RPBE at r²SCAN's lattice predicts that a carbon–magnesium defect pair (C(Al)–Mg(Al)) in corundum (alumina) (defect charge 0, C1 point symmetry) has an average distance between the defect C atom and 3 neighboring O atoms of 1.303 Å.
DFT (r2SCAN) gives C on Si's site next to F on O's site in alpha-quartz SiO2 (P3221) (charge 0, C1 symmetry) an average distance between the defect C atom and 3 neighboring O atoms of 1.365 Å, a fluorine–silicon bond distance in the defect center of 1.577 Å and a total spin magnetic moment of 1 μB.